Sc₂Re₂B₂C (space group C2/m) was studied in PBEsol+DMFT at 600 K with a fixed double counting, paramagnetic, where its paramagnetic DMFT band gap equals 0.0 eV, its DMFT mass enhancement equals 1.03, its Sommerfeld constant per formula unit calculated within DMFT equals 4.1 mJ/(mol K²), its maximum instantaneous local moment along a single axis (DMFT) equals 1.67 Bohr magnetons and its largest screened local moment along one axis from paramagnetic DMFT equals 0.04 Bohr magnetons.
Within PBEsol+DMFT at 600 K with J = 1 eV and a fixed double counting, paramagnetic, Ti5Mn7 (space group P-3m1) (j: 1.0, double counting: fixed, bands: pbesol, kelvin: 600) is found to have a paramagnetic DMFT band gap of 0.0 eV, a largest screened local moment along one axis from paramagnetic DMFT of 2.00 Bohr magnetons and a maximum instantaneous local moment along a single axis (DMFT) of 2.89 Bohr magnetons.
Within r²SCAN+DMFT at 600 K with a fixed double counting, paramagnetic, the Ti-Ir-Al compound Ti₃Ir₃Al₂ (space group R3m) is found to have a paramagnetic DMFT band gap of 0.0 eV, a DMFT instantaneous local magnetic moment of 2.023 Bohr magnetons and a local magnetic moment at long times in dynamical mean-field theory of 1.40 Bohr magnetons.
the Sc-Ir-Zn compound Sc₃Ir₄Zn (space group P4/mmm) was studied in PBEsol+DMFT at 600 K with a fixed double counting, paramagnetic, where its paramagnetic DMFT band gap equals 0.0 eV, its DMFT mass enhancement equals 1.06, its Sommerfeld constant per formula unit calculated within DMFT equals 5.8 mJ/(mol K²), its maximum instantaneous local moment along a single axis (DMFT) equals 1.26 Bohr magnetons and its largest screened local moment along one axis from paramagnetic DMFT equals 0.06 Bohr magnetons.